Task: estimate the r2SCAN result for monoclinic CaV3O8 (Cm) (remark: the magnetic order is undecided).
Answer: largest site-resolved magnetic moment 0.58 Bohr magnetons, μ_0M 0.08 T and energy gain of the FM state over the most stable alternative spin configuration 0.0 meV per magnetic atom

Q: What does r2SCAN+rVV10 give for a (100) slab of orthorhombic SrZnSnSe4 (Ama2)?
A: The surface formation energy is 0.53 J/m^2.

Q: What does r2SCAN give for a (211) slab of orthorhombic NbSi (Pnma)?
A: The WF is 4.18 eV.

Task: estimate the r2SCAN result for a (100) slab of bilayer ruthenate Ca3Ru2O7.
Answer: surface formation energy 0.88 J/m^2